Relaxed structures from a DFT study of P on Si's site at the threading edge (a-type) dislocation in SiC (P63mc)

They can include metastable forms and reference structures, such as a clean host or a free molecule. Learned potentials proposed many of the starting structures, and made any amorphous part.

The defect in the perfect supercell (C240PSi239, net moment 1 μB), relaxed in r2SCAN:
480
Lattice="15.3883 -15.992 0 15.3883 15.992 0 0 0 10.0766" pbc="T T T"
Si 13.859 -13.314 0.009
Si 16.919 -13.316 0.008
Si 12.315 -10.661 -0.001
Si 15.388 -10.652 0
Si 7.696 -7.996 -0.001
Si 10.773 -7.997 -0.001
Si 13.85 -7.994 -0.001
Si 16.927 -7.994 -0.001
Si 6.157 -5.331 -0.001
Si 24.622 -5.33 -0.001
Si 4.623 -2.67 0
Si 7.695 -2.666 -0.001
Si 20.006 -2.665 -0.001
Si 23.083 -2.666 0
Si 26.156 -2.668 0.002
Si 3.083 -0.012 0.008
Si 21.547 0.001 -0.001
Si 24.627 0 0
Si 27.696 -0.01 0.009
Si 4.614 2.664 0
Si 16.928 2.666 -0.001
Si 20.007 2.666 -0.001
Si 23.085 2.666 0
Si 26.163 2.666 0.001
Si 18.467 5.332 -0.001
Si 21.545 5.332 -0.001
Si 24.622 5.332 0
Si 10.774 7.998 -0.001
Si 13.851 7.997 0
Si 16.929 7.996 0
Si 20.005 7.997 0
Si 12.313 10.666 -0.001
Si 15.391 10.664 0.001
Si 18.468 10.665 -0.001
Si 13.838 13.328 0.009
Si 16.942 13.328 0.009
C 0.001 0.001 1.823
C 13.849 -13.324 1.887
C 16.927 -13.326 1.887
C 12.312 -10.661 1.887
C 15.388 -10.66 1.888
C 18.465 -10.663 1.886
C 7.695 -7.995 1.888
C 10.772 -7.995 1.887
C 13.849 -7.995 1.887
C 16.927 -7.996 1.887
C 20.005 -7.997 1.887
C 6.156 -5.331 1.888
C 9.233 -5.33 1.887
C 12.311 -5.33 1.887
C 15.389 -5.33 1.887
C 18.467 -5.331 1.887
C 21.545 -5.331 1.887
C 24.623 -5.33 1.888
C 4.617 -2.666 1.888
C 7.694 -2.665 1.887
C 10.771 -2.665 1.887
C 13.85 -2.665 1.887
C 16.928 -2.665 1.887
C 20.006 -2.665 1.887
C 23.084 -2.664 1.888
C 26.162 -2.665 1.889
C 3.079 0 1.886
C 6.153 0 1.886
C 9.232 0.001 1.887
C 12.31 0.001 1.887
C 15.389 0 1.887
C 18.468 0 1.887
C 21.546 0.001 1.888
C 24.625 0.002 1.888
C 27.7 0.002 1.888
C 4.615 2.665 1.886
C 7.693 2.666 1.886
C 10.771 2.666 1.887
C 13.85 2.666 1.887
C 16.928 2.665 1.887
C 20.006 2.666 1.888
C 23.084 2.666 1.888
C 26.161 2.667 1.888
C 6.155 5.33 1.887
C 9.234 5.331 1.887
C 12.312 5.331 1.887
C 15.39 5.331 1.887
C 18.467 5.331 1.888
C 21.545 5.331 1.888
C 24.622 5.332 1.887
C 7.695 7.996 1.887
C 10.774 7.997 1.887
C 13.851 7.996 1.887
C 16.928 7.996 1.887
C 20.005 7.996 1.887
C 12.314 10.663 1.888
C 15.391 10.661 1.888
C 18.467 10.662 1.887
C 13.851 13.326 1.888
C 16.929 13.325 1.887
Si 15.386 -14.196 2.507
Si 13.849 -11.544 2.52
Si 16.926 -11.544 2.52
Si 9.233 -8.883 2.517
Si 12.309 -8.882 2.517
Si 15.388 -8.881 2.517
Si 18.465 -8.883 2.517
Si 21.544 -8.884 2.517
Si 7.695 -6.22 2.518
Si 10.772 -6.219 2.518
Si 13.849 -6.218 2.518
Si 16.927 -6.218 2.518
Si 20.005 -6.219 2.518
Si 23.083 -6.22 2.518
Si 6.158 -3.556 2.517
Si 9.233 -3.554 2.518
Si 12.31 -3.553 2.517
Si 15.388 -3.553 2.518
Si 18.466 -3.553 2.517
Si 21.544 -3.553 2.518
Si 24.62 -3.555 2.518
Si 1.555 -0.9 2.507
Si 4.62 -0.892 2.52
Si 7.695 -0.889 2.517
Si 10.771 -0.888 2.518
Si 13.85 -0.888 2.518
Si 16.928 -0.888 2.518
Si 20.006 -0.888 2.518
Si 23.083 -0.888 2.519
Si 26.157 -0.891 2.521
Si 29.222 -0.898 2.511
Si 3.081 1.779 2.515
Si 6.156 1.777 2.517
Si 9.233 1.777 2.517
Si 12.311 1.777 2.517
Si 15.389 1.777 2.517
Si 18.467 1.777 2.518
Si 21.544 1.778 2.518
Si 24.62 1.779 2.518
Si 27.695 1.781 2.516
Si 4.617 4.443 2.518
Si 7.695 4.442 2.518
Si 10.773 4.442 2.518
Si 13.85 4.442 2.518
Si 16.928 4.442 2.518
Si 20.006 4.442 2.518
Si 23.083 4.443 2.518
Si 26.159 4.445 2.519
Si 9.234 7.108 2.517
Si 12.312 7.107 2.517
Si 15.39 7.107 2.518
Si 18.467 7.107 2.517
Si 21.544 7.108 2.518
Si 10.773 9.772 2.519
Si 13.851 9.77 2.519
Si 16.929 9.77 2.519
Si 20.007 9.771 2.518
Si 12.307 12.436 2.52
Si 15.39 12.433 2.516
Si 18.471 12.435 2.52
C 15.385 -14.224 4.399
C 13.847 -11.553 4.414
C 16.924 -11.554 4.414
C 9.231 -8.885 4.413
C 12.309 -8.886 4.413
C 15.386 -8.887 4.412
C 18.464 -8.887 4.412
C 21.543 -8.886 4.412
C 7.692 -6.22 4.413
C 10.77 -6.22 4.413
C 13.848 -6.22 4.413
C 16.926 -6.22 4.413
C 20.004 -6.221 4.413
C 23.082 -6.22 4.413
C 6.152 -3.555 4.412
C 9.231 -3.554 4.413
C 12.309 -3.554 4.412
C 15.387 -3.555 4.413
C 18.466 -3.555 4.413
C 21.544 -3.555 4.413
C 24.621 -3.554 4.413
C 1.529 -0.887 4.399
C 4.612 -0.889 4.414
C 7.691 -0.889 4.412
C 10.77 -0.889 4.412
C 13.848 -0.889 4.413
C 16.927 -0.889 4.413
C 20.005 -0.889 4.413
C 23.083 -0.889 4.414
C 26.16 -0.889 4.415
C 29.24 -0.887 4.401
C 3.075 1.775 4.41
C 6.153 1.776 4.412
C 9.231 1.776 4.412
C 12.309 1.776 4.412
C 15.388 1.776 4.413
C 18.466 1.776 4.413
C 21.543 1.776 4.413
C 24.62 1.776 4.413
C 27.696 1.775 4.411
C 4.614 4.441 4.412
C 7.693 4.441 4.412
C 10.771 4.442 4.412
C 13.849 4.441 4.413
C 16.927 4.441 4.413
C 20.004 4.442 4.413
C 23.081 4.442 4.413
C 26.159 4.441 4.413
C 9.233 7.107 4.413
C 12.31 7.107 4.413
C 15.387 7.106 4.413
C 18.465 7.107 4.413
C 21.542 7.107 4.413
C 10.772 9.773 4.413
C 13.849 9.772 4.413
C 16.926 9.772 4.413
C 20.002 9.773 4.413
C 12.311 12.438 4.415
C 15.386 12.436 4.411
C 18.462 12.438 4.414
Si 13.846 -13.329 5.032
Si 16.926 -13.329 5.031
Si 12.307 -10.661 5.037
Si 15.386 -10.661 5.037
Si 18.465 -10.662 5.036
Si 7.693 -7.997 5.037
Si 10.77 -7.996 5.037
Si 13.848 -7.996 5.036
Si 16.926 -7.996 5.036
Si 20.004 -7.997 5.036
Si 6.154 -5.332 5.037
Si 9.232 -5.332 5.037
Si 12.309 -5.331 5.036
Si 15.387 -5.331 5.037
Si 18.465 -5.331 5.037
Si 21.543 -5.332 5.037
Si 24.621 -5.332 5.037
Si 4.616 -2.667 5.037
Si 7.693 -2.666 5.036
Si 10.771 -2.666 5.036
Si 13.848 -2.666 5.036
Si 16.927 -2.666 5.037
Si 20.004 -2.666 5.037
Si 23.081 -2.666 5.037
Si 26.159 -2.667 5.038
Si 3.075 0 5.031
Si 6.155 0 5.036
Si 9.232 -0.001 5.036
Si 12.31 -0.001 5.036
Si 15.388 -0.001 5.037
Si 18.466 0 5.037
Si 21.543 0 5.037
Si 24.619 0 5.037
Si 27.697 0 5.033
Si 4.618 2.666 5.034
Si 7.694 2.665 5.036
Si 10.771 2.665 5.036
Si 13.849 2.664 5.037
Si 16.927 2.665 5.037
Si 20.004 2.665 5.037
Si 23.08 2.666 5.037
Si 26.156 2.667 5.036
Si 6.155 5.33 5.036
Si 9.233 5.33 5.036
Si 12.31 5.329 5.036
Si 15.388 5.329 5.037
Si 18.465 5.329 5.037
Si 21.542 5.33 5.037
Si 24.619 5.331 5.037
Si 7.694 7.995 5.036
Si 10.772 7.995 5.037
Si 13.849 7.993 5.037
Si 16.927 7.993 5.037
Si 20.004 7.995 5.037
Si 12.31 10.659 5.037
Si 15.388 10.656 5.036
Si 18.465 10.658 5.037
Si 13.849 13.324 5.033
Si 16.924 13.324 5.032
Si 15.385 15.99 5.023
C 13.853 -13.332 6.928
C 16.924 -13.332 6.927
C 12.312 -10.663 6.926
C 15.388 -10.662 6.925
C 18.464 -10.664 6.925
C 7.694 -7.996 6.925
C 10.772 -7.997 6.926
C 13.85 -7.997 6.925
C 16.927 -7.997 6.925
C 20.005 -7.998 6.925
C 6.155 -5.331 6.925
C 9.233 -5.331 6.925
C 12.31 -5.331 6.925
C 15.388 -5.331 6.925
C 18.466 -5.331 6.925
C 21.544 -5.331 6.926
C 24.623 -5.33 6.926
C 4.616 -2.666 6.925
C 7.693 -2.665 6.925
C 10.771 -2.665 6.925
C 13.849 -2.665 6.925
C 16.928 -2.666 6.925
C 20.006 -2.665 6.926
C 23.084 -2.665 6.926
C 26.162 -2.665 6.927
C 0 0 6.913
C 3.071 0 6.927
C 6.152 0 6.925
C 9.231 0 6.925
C 12.31 0 6.925
C 15.389 0 6.925
C 18.467 0 6.926
C 21.546 0 6.926
C 24.625 0.001 6.926
C 27.706 0.001 6.928
C 4.615 2.664 6.923
C 7.693 2.665 6.925
C 10.771 2.665 6.925
C 13.85 2.665 6.925
C 16.928 2.665 6.926
C 20.006 2.665 6.926
C 23.084 2.665 6.926
C 26.162 2.665 6.925
C 6.155 5.33 6.925
C 9.233 5.331 6.925
C 12.311 5.331 6.925
C 15.389 5.331 6.925
C 18.466 5.331 6.926
C 21.544 5.331 6.926
C 24.622 5.33 6.926
C 7.695 7.996 6.925
C 10.773 7.997 6.926
C 13.851 7.996 6.926
C 16.928 7.996 6.926
C 20.005 7.997 6.926
C 12.313 10.664 6.926
C 15.389 10.662 6.925
C 18.465 10.663 6.926
C 13.854 13.331 6.928
C 16.925 13.331 6.928
Si 1.532 0.885 7.54
Si 29.246 0.885 7.541
Si 15.39 14.223 7.541
Si 12.31 -12.439 7.554
Si 15.388 -12.434 7.554
Si 18.467 -12.44 7.553
Si 10.771 -9.773 7.557
Si 13.849 -9.771 7.557
Si 16.927 -9.771 7.556
Si 20.005 -9.773 7.556
Si 9.233 -7.108 7.557
Si 12.31 -7.107 7.557
Si 15.388 -7.107 7.556
Si 18.466 -7.107 7.556
Si 21.544 -7.108 7.556
Si 4.618 -4.444 7.557
Si 7.695 -4.443 7.557
Si 10.772 -4.442 7.557
Si 13.849 -4.442 7.557
Si 16.927 -4.442 7.557
Si 20.005 -4.442 7.557
Si 23.083 -4.442 7.557
Si 26.16 -4.443 7.557
Si 3.081 -1.779 7.554
Si 6.157 -1.778 7.556
Si 9.233 -1.777 7.556
Si 12.311 -1.777 7.556
Si 15.389 -1.777 7.556
Si 18.466 -1.777 7.557
Si 21.544 -1.777 7.557
Si 24.621 -1.777 7.557
Si 27.698 -1.778 7.555
Si 4.615 0.89 7.553
Si 7.693 0.889 7.556
Si 10.771 0.889 7.556
Si 13.85 0.888 7.557
Si 16.928 0.888 7.557
Si 20.006 0.889 7.557
Si 23.084 0.89 7.557
Si 26.162 0.891 7.554
Si 6.156 3.554 7.555
Si 9.233 3.554 7.556
Si 12.311 3.553 7.556
Si 15.389 3.553 7.557
Si 18.467 3.553 7.557
Si 21.544 3.554 7.557
Si 24.621 3.555 7.557
Si 7.695 6.219 7.556
Si 10.773 6.219 7.557
Si 13.85 6.218 7.557
Si 16.928 6.218 7.557
Si 20.005 6.219 7.557
Si 23.082 6.22 7.557
Si 9.234 8.884 7.557
Si 12.313 8.884 7.557
Si 15.389 8.883 7.557
Si 18.466 8.884 7.557
Si 21.544 8.884 7.557
Si 13.853 11.55 7.554
Si 16.927 11.549 7.554
C 18.458 -12.451 9.448
C 12.32 -12.449 9.449
C 4.601 0.888 9.447
C 26.178 0.89 9.45
C 6.151 3.552 9.45
C 13.86 11.564 9.449
C 16.922 11.563 9.449
C 15.389 -12.435 9.45
C 10.775 -9.777 9.451
C 13.85 -9.773 9.451
C 16.927 -9.773 9.45
C 20.002 -9.778 9.45
C 9.234 -7.108 9.451
C 12.311 -7.107 9.451
C 15.389 -7.107 9.451
C 18.466 -7.108 9.451
C 21.544 -7.109 9.451
C 4.617 -4.442 9.451
C 7.694 -4.442 9.451
C 10.772 -4.442 9.451
C 13.85 -4.442 9.451
C 16.928 -4.442 9.451
C 20.006 -4.442 9.451
C 23.084 -4.442 9.452
C 26.163 -4.441 9.452
C 3.08 -1.777 9.45
C 6.154 -1.776 9.45
C 9.232 -1.776 9.451
C 12.31 -1.776 9.451
C 15.389 -1.776 9.451
C 18.468 -1.776 9.451
C 21.546 -1.776 9.452
C 24.625 -1.775 9.452
C 27.701 -1.776 9.452
C 1.487 0.859 9.468
C 7.688 0.889 9.45
C 10.77 0.889 9.451
C 13.849 0.889 9.451
C 16.929 0.889 9.451
C 20.009 0.889 9.452
C 23.091 0.889 9.452
C 29.295 0.859 9.47
C 9.232 3.555 9.451
C 12.311 3.555 9.451
C 15.389 3.555 9.451
C 18.468 3.555 9.452
C 21.547 3.554 9.452
C 24.627 3.553 9.452
C 7.694 6.218 9.451
C 10.773 6.221 9.451
C 13.851 6.221 9.451
C 16.928 6.221 9.451
C 20.006 6.221 9.451
C 23.084 6.219 9.451
C 9.234 8.885 9.451
C 12.315 8.891 9.452
C 15.39 8.889 9.451
C 18.465 8.89 9.452
C 21.544 8.885 9.451
C 15.392 14.278 9.47
Si 18.463 -10.662 10.075
Si 20.004 -7.998 10.075
Si 9.234 -5.331 10.075
Si 12.311 -5.329 10.075
Si 15.389 -5.329 10.075
Si 18.467 -5.33 10.075
Si 21.544 -5.331 10.075
Si 10.772 -2.665 10.075
Si 13.85 -2.665 10.075
Si 16.928 -2.665 10.075
P 0.004 0.002 10.073
Si 6.152 -0.001 10.075
Si 9.231 0 10.075
Si 12.31 0.001 10.075
Si 15.389 0.001 10.075
Si 18.468 0.001 10.075
Si 7.693 2.666 10.075
Si 10.771 2.665 10.075
Si 13.85 2.665 10.075
Si 6.155 5.331 10.075
Si 9.234 5.332 10.075
Si 12.312 5.332 10.075
Si 15.39 5.331 10.075
Si 7.694 7.995 10.075

The defect in the perfect supercell (C240PSi239, net moment 1 μB), relaxed in r2SCAN:
480
Lattice="15.3883 -15.992 0 15.3883 15.992 0 0 0 10.0766" pbc="T T T"
Si 13.844 -13.322 0.002
Si 12.309 -10.658 -0.001
Si 15.387 -10.654 0
Si 18.466 -10.654 0
Si 13.849 -7.993 -0.001
Si 16.927 -7.992 0
Si 20.005 -7.993 -0.001
Si 15.388 -5.329 -0.001
Si 18.466 -5.329 -0.001
Si 26.158 -2.666 -0.001
Si 27.694 -0.001 0
Si 4.62 2.671 0.001
Si 13.845 13.324 0
Si 16.925 13.321 0.001
C 13.849 -13.326 1.888
C 16.927 -13.334 1.873
C 12.311 -10.661 1.887
C 15.39 -10.663 1.889
C 18.465 -10.663 1.889
C 7.693 -7.995 1.887
C 10.772 -7.996 1.888
C 13.85 -7.997 1.888
C 16.927 -7.997 1.889
C 20.005 -7.997 1.888
C 6.154 -5.329 1.887
C 9.232 -5.33 1.887
C 12.311 -5.331 1.888
C 15.389 -5.331 1.888
C 18.466 -5.331 1.888
C 21.544 -5.331 1.888
C 24.622 -5.33 1.888
C 4.614 -2.663 1.887
C 7.692 -2.664 1.887
C 10.77 -2.665 1.887
C 13.849 -2.666 1.888
C 16.927 -2.666 1.888
C 20.006 -2.666 1.888
C 23.084 -2.665 1.888
C 26.162 -2.665 1.888
C 0.008 0.004 1.872
C 3.07 0.004 1.872
C 6.152 0.001 1.887
C 9.231 0 1.887
C 12.309 0 1.887
C 15.388 0 1.887
C 18.467 0 1.887
C 21.545 0 1.888
C 24.624 0 1.888
C 27.703 0.001 1.888
C 4.617 2.667 1.887
C 7.694 2.666 1.886
C 10.771 2.665 1.887
C 13.849 2.665 1.887
C 16.927 2.665 1.887
C 20.005 2.665 1.887
C 23.083 2.665 1.887
C 26.161 2.666 1.887
C 6.156 5.331 1.887
C 9.233 5.331 1.887
C 12.311 5.33 1.887
C 15.388 5.33 1.887
C 18.466 5.33 1.887
C 21.544 5.331 1.887
C 24.622 5.331 1.887
C 7.695 7.996 1.888
C 10.772 7.997 1.887
C 13.85 7.996 1.887
C 16.927 7.995 1.887
C 20.004 7.996 1.887
C 12.312 10.662 1.887
C 15.389 10.661 1.886
C 18.466 10.661 1.886
C 13.852 13.328 1.888
C 16.927 13.325 1.886
Si 15.386 -14.214 2.509
Si 16.928 -11.551 2.516
Si 13.848 -11.547 2.519
Si 9.232 -8.884 2.519
Si 12.31 -8.883 2.52
Si 15.389 -8.883 2.521
Si 18.466 -8.883 2.521
Si 21.545 -8.883 2.519
Si 7.694 -6.219 2.518
Si 10.771 -6.218 2.519
Si 13.85 -6.218 2.52
Si 16.928 -6.218 2.52
Si 20.005 -6.218 2.52
Si 23.083 -6.218 2.52
Si 6.155 -3.554 2.519
Si 9.232 -3.554 2.519
Si 12.31 -3.554 2.519
Si 15.388 -3.554 2.519
Si 18.466 -3.554 2.52
Si 21.544 -3.554 2.52
Si 24.622 -3.554 2.52
Si 1.539 -0.892 2.508
Si 4.614 -0.887 2.514
Si 7.694 -0.889 2.519
Si 10.771 -0.889 2.518
Si 13.849 -0.889 2.519
Si 16.927 -0.889 2.519
Si 20.006 -0.889 2.519
Si 23.083 -0.889 2.519
Si 26.16 -0.889 2.52
Si 29.24 -0.888 2.515
Si 3.081 1.778 2.509
Si 6.158 1.778 2.518
Si 9.234 1.777 2.518
Si 12.311 1.777 2.518
Si 15.388 1.776 2.519
Si 18.466 1.776 2.519
Si 21.544 1.776 2.519
Si 24.621 1.777 2.519
Si 27.696 1.777 2.519
Si 4.619 4.445 2.519
Si 7.696 4.444 2.518
Si 10.772 4.442 2.518
Si 13.85 4.442 2.518
Si 16.927 4.441 2.518
Si 20.005 4.442 2.519
Si 23.082 4.442 2.519
Si 26.159 4.443 2.519
Si 9.234 7.108 2.519
Si 12.311 7.107 2.519
Si 15.388 7.106 2.518
Si 18.466 7.106 2.518
Si 21.543 7.107 2.518
Si 10.772 9.773 2.519
Si 13.849 9.771 2.519
Si 16.927 9.77 2.518
Si 20.005 9.771 2.518
Si 12.31 12.437 2.52
Si 15.387 12.434 2.518
Si 18.466 12.434 2.518
C 15.39 -14.218 4.407
C 13.85 -11.551 4.413
C 16.928 -11.561 4.419
C 9.233 -8.885 4.413
C 12.311 -8.886 4.414
C 15.39 -8.89 4.415
C 18.466 -8.889 4.415
C 21.545 -8.886 4.414
C 7.692 -6.218 4.413
C 10.771 -6.219 4.413
C 13.85 -6.221 4.414
C 16.928 -6.221 4.414
C 20.006 -6.221 4.414
C 23.084 -6.219 4.414
C 6.151 -3.552 4.413
C 9.23 -3.554 4.413
C 12.31 -3.555 4.414
C 15.388 -3.555 4.414
C 18.467 -3.555 4.414
C 21.546 -3.555 4.414
C 24.625 -3.554 4.414
C 1.54 -0.891 4.405
C 4.607 -0.884 4.416
C 7.689 -0.888 4.413
C 10.769 -0.889 4.413
C 13.848 -0.889 4.413
C 16.928 -0.889 4.413
C 20.007 -0.889 4.414
C 23.086 -0.889 4.414
C 26.166 -0.888 4.414
C 29.248 -0.884 4.418
C 3.079 1.775 4.406
C 6.155 1.776 4.412
C 9.232 1.776 4.412
C 12.31 1.776 4.413
C 15.388 1.776 4.413
C 18.467 1.776 4.413
C 21.545 1.776 4.413
C 24.623 1.776 4.413
C 27.701 1.776 4.413
C 4.618 4.441 4.412
C 7.695 4.442 4.412
C 10.772 4.441 4.412
C 13.849 4.441 4.413
C 16.927 4.441 4.413
C 20.005 4.441 4.413
C 23.083 4.442 4.413
C 26.161 4.442 4.413
C 9.234 7.107 4.413
C 12.311 7.106 4.413
C 15.388 7.106 4.413
C 18.466 7.106 4.413
C 21.544 7.107 4.413
C 10.774 9.773 4.413
C 13.85 9.772 4.413
C 16.927 9.771 4.412
C 20.004 9.772 4.412
C 12.315 12.439 4.414
C 15.39 12.436 4.412
C 18.465 12.436 4.412
Si 13.847 -13.324 5.033
Si 16.929 -13.337 5.021
Si 12.309 -10.662 5.037
Si 15.388 -10.666 5.037
Si 18.469 -10.665 5.037
Si 7.693 -7.995 5.037
Si 10.771 -7.995 5.038
Si 13.85 -7.997 5.038
Si 16.928 -7.997 5.039
Si 20.006 -7.997 5.038
Si 6.153 -5.331 5.037
Si 9.232 -5.331 5.037
Si 12.311 -5.332 5.038
Si 15.389 -5.332 5.038
Si 18.467 -5.332 5.038
Si 21.545 -5.332 5.038
Si 24.623 -5.332 5.038
Si 4.613 -2.665 5.035
Si 7.692 -2.665 5.037
Si 10.771 -2.666 5.037
Si 13.849 -2.666 5.038
Si 16.928 -2.666 5.038
Si 20.006 -2.666 5.038
Si 23.084 -2.666 5.038
Si 26.163 -2.666 5.039
Si 0.011 0.001 5.02
Si 3.068 0.002 5.018
Si 6.153 0.001 5.035
Si 9.231 -0.001 5.037
Si 12.31 -0.001 5.037
Si 15.388 -0.001 5.037
Si 18.467 -0.001 5.037
Si 21.545 -0.001 5.038
Si 24.624 -0.001 5.038
Si 27.702 0 5.036
Si 4.621 2.669 5.033
Si 7.696 2.667 5.036
Si 10.772 2.665 5.037
Si 13.849 2.665 5.037
Si 16.927 2.664 5.037
Si 20.005 2.665 5.037
Si 23.083 2.665 5.037
Si 26.16 2.666 5.037
Si 6.159 5.331 5.037
Si 9.235 5.33 5.037
Si 12.311 5.329 5.037
Si 15.388 5.329 5.037
Si 18.466 5.329 5.037
Si 21.544 5.329 5.037
Si 24.62 5.33 5.037
Si 7.696 7.997 5.038
Si 10.773 7.996 5.038
Si 13.85 7.994 5.037
Si 16.927 7.994 5.037
Si 20.005 7.995 5.037
Si 12.312 10.66 5.038
Si 15.388 10.656 5.037
Si 18.465 10.656 5.036
Si 13.854 13.326 5.037
Si 16.927 13.321 5.033
C 16.93 -13.385 6.942
C 13.85 -13.327 6.923
C 12.313 -10.662 6.926
C 15.398 -10.674 6.926
C 18.461 -10.672 6.926
C 7.694 -7.995 6.926
C 10.773 -7.996 6.926
C 13.853 -8.001 6.926
C 16.929 -8 6.927
C 20.004 -8 6.926
C 6.152 -5.326 6.925
C 9.231 -5.33 6.926
C 12.311 -5.332 6.926
C 15.389 -5.332 6.927
C 18.467 -5.332 6.927
C 21.545 -5.332 6.927
C 24.624 -5.33 6.926
C 4.608 -2.653 6.924
C 7.689 -2.664 6.926
C 10.77 -2.666 6.926
C 13.849 -2.666 6.926
C 16.928 -2.666 6.926
C 20.007 -2.666 6.926
C 23.086 -2.666 6.926
C 26.165 -2.665 6.927
C 0.054 0.028 6.942
C 3.024 0.03 6.941
C 6.138 0.001 6.924
C 9.226 0 6.925
C 12.308 -0.001 6.926
C 15.388 -0.001 6.926
C 18.467 -0.001 6.926
C 21.547 -0.001 6.926
C 24.63 -0.001 6.926
C 27.718 -0.001 6.925
C 4.618 2.666 6.922
C 7.693 2.665 6.924
C 10.771 2.664 6.925
C 13.849 2.664 6.925
C 16.928 2.664 6.926
C 20.006 2.664 6.926
C 23.085 2.664 6.926
C 26.163 2.664 6.926
C 6.155 5.331 6.926
C 9.233 5.331 6.926
C 12.31 5.33 6.925
C 15.388 5.33 6.925
C 18.466 5.33 6.925
C 21.545 5.33 6.926
C 24.623 5.331 6.926
C 7.695 7.996 6.926
C 10.773 7.996 6.926
C 13.85 7.995 6.925
C 16.927 7.995 6.925
C 20.005 7.996 6.925
C 12.314 10.664 6.926
C 15.389 10.66 6.925
C 18.465 10.661 6.924
C 13.858 13.337 6.925
C 16.927 13.323 6.923
Si 12.306 -12.436 7.555
Si 15.374 -12.443 7.561
Si 18.483 -12.441 7.56
Si 10.772 -9.771 7.557
Si 13.851 -9.775 7.558
Si 16.929 -9.772 7.559
Si 20.005 -9.773 7.558
Si 9.232 -7.107 7.556
Si 12.312 -7.11 7.556
Si 15.39 -7.109 7.556
Si 18.467 -7.109 7.556
Si 21.544 -7.109 7.556
Si 4.612 -4.439 7.557
Si 7.692 -4.441 7.557
Si 10.771 -4.442 7.557
Si 13.85 -4.442 7.557
Si 16.928 -4.442 7.557
Si 20.006 -4.442 7.557
Si 23.084 -4.442 7.557
Si 26.162 -4.442 7.557
Si 3.065 -1.791 7.56
Si 6.152 -1.777 7.555
Si 9.231 -1.778 7.555
Si 12.31 -1.778 7.556
Si 15.388 -1.778 7.556
Si 18.467 -1.778 7.556
Si 21.546 -1.778 7.556
Si 24.624 -1.778 7.556
Si 27.702 -1.779 7.556
P 1.538 0.896 7.552
Si 4.619 0.907 7.564
Si 7.688 0.891 7.556
Si 10.769 0.889 7.556
Si 13.848 0.888 7.556
Si 16.927 0.888 7.557
Si 20.007 0.888 7.557
Si 23.086 0.889 7.557
Si 26.166 0.89 7.557
Si 29.236 0.905 7.565
Si 6.161 3.557 7.554
Si 9.234 3.554 7.555
Si 12.31 3.553 7.555
Si 15.388 3.552 7.555
Si 18.466 3.552 7.556
Si 21.544 3.553 7.556
Si 24.621 3.554 7.556
Si 7.696 6.222 7.556
Si 10.772 6.22 7.556
Si 13.849 6.218 7.556
Si 16.927 6.218 7.556
Si 20.005 6.219 7.556
Si 23.082 6.22 7.557
Si 9.234 8.884 7.556
Si 12.312 8.884 7.555
Si 15.388 8.881 7.555
Si 18.466 8.881 7.554
Si 21.542 8.885 7.555
Si 16.927 11.543 7.556
Si 13.853 11.551 7.557
Si 15.399 14.2 7.56
C 15.385 -12.436 9.45
C 18.466 -12.436 9.449
C 3.073 -1.776 9.449
C 1.536 0.892 9.385
C 4.615 0.893 9.45
C 6.153 3.556 9.45
C 15.388 14.216 9.449
C 12.31 -12.437 9.451
C 10.772 -9.772 9.451
C 13.85 -9.773 9.452
C 16.926 -9.772 9.453
C 20.003 -9.772 9.452
C 9.232 -7.106 9.451
C 12.31 -7.107 9.451
C 15.388 -7.107 9.452
C 18.465 -7.107 9.452
C 21.543 -7.107 9.451
C 4.614 -4.439 9.451
C 7.692 -4.441 9.451
C 10.771 -4.442 9.451
C 13.849 -4.442 9.452
C 16.927 -4.442 9.452
C 20.005 -4.442 9.452
C 23.082 -4.442 9.452
C 26.16 -4.441 9.452
C 6.152 -1.775 9.45
C 9.23 -1.776 9.451
C 12.309 -1.777 9.451
C 15.387 -1.777 9.451
C 18.466 -1.777 9.451
C 21.544 -1.776 9.452
C 24.622 -1.776 9.451
C 27.7 -1.775 9.451
C 7.691 0.89 9.45
C 10.769 0.889 9.451
C 13.848 0.888 9.451
C 16.927 0.888 9.451
C 20.005 0.889 9.451
C 23.084 0.889 9.452
C 26.162 0.89 9.452
C 29.236 0.893 9.451
C 9.231 3.555 9.45
C 12.309 3.554 9.451
C 15.387 3.554 9.451
C 18.466 3.554 9.451
C 21.544 3.554 9.451
C 24.622 3.555 9.451
C 7.693 6.22 9.451
C 10.771 6.22 9.451
C 13.849 6.219 9.451
C 16.926 6.219 9.451
C 20.004 6.22 9.451
C 23.082 6.22 9.451
C 9.232 8.886 9.451
C 12.31 8.886 9.451
C 15.387 8.885 9.45
C 18.465 8.886 9.45
C 21.542 8.886 9.45
C 13.849 11.552 9.451
C 16.926 11.551 9.45
Si 16.926 -13.307 10.064
Si 7.693 -7.995 10.075
Si 10.771 -7.994 10.075
Si 6.155 -5.33 10.074
Si 9.232 -5.33 10.075
Si 12.31 -5.33 10.075
Si 21.543 -5.33 10.075
Si 24.621 -5.33 10.075
Si 4.618 -2.667 10.075
Si 7.694 -2.665 10.075
Si 10.771 -2.665 10.075
Si 13.849 -2.665 10.075
Si 16.927 -2.665 10.075
Si 20.005 -2.665 10.075
Si 23.082 -2.665 10.075
Si 3.091 -0.006 10.063
Si 6.158 0 10.075
Si 9.233 0 10.074
Si 12.31 0 10.075
Si 15.388 0 10.075
Si 18.466 0 10.075
Si 21.544 0 10.075
Si 24.62 0 10.075
Si 30.76 -0.007 10.063
Si 7.695 2.667 10.075
Si 10.771 2.666 10.074
Si 13.849 2.665 10.075
Si 16.927 2.665 10.075
Si 20.005 2.665 10.075
Si 23.082 2.666 10.075
Si 26.158 2.667 10.075
Si 6.156 5.334 10.075
Si 9.233 5.332 10.075
Si 12.31 5.331 10.075
Si 15.388 5.33 10.075
Si 18.465 5.33 10.075
Si 21.543 5.331 10.075
Si 24.62 5.332 10.075
Si 7.694 7.998 10.075
Si 10.771 7.997 10.075
Si 13.848 7.995 10.075
Si 16.926 7.995 10.074
Si 20.004 7.996 10.074
Si 12.309 10.661 10.075
Si 15.387 10.66 10.075
Si 18.465 10.66 10.075
